rutile SnO₂, defect pair of the H interstitial and Sn-site Ga (Hᵢ–Ga_Sn), net charge 0 e by r2SCAN (remark: such values missed their lab check, which had only other elements) => initial-state Sn 3d binding-energy shift from the perfect crystal (mean over 2 atoms 3.1 Å from the defect's centre) 0.28 eV, initial-state Sn 3d binding-energy shift from the perfect crystal (one atom 3.3 Å from the defect's centre) -0.09 eV, initial-state Sn 3d binding-energy shift from the perfect crystal (one atom 3.9 Å from the defect's centre) 0.09 eV